Simulation summary

* monoclinic CrSeBr (C2/m), parallel (FM) spin order: GGA-PBEsol largest spin moment on one atom 3.276 μB
* orthorhombic Ni₄PtFe₂ (Imm2): GGA-PBEsol lattice constant a 2.558 Å, lattice constant b 3.531 Å, lattice constant c 17.70 Å, density 11.25 g/cm³, mean distance to the nearest neighbour 2.443 Å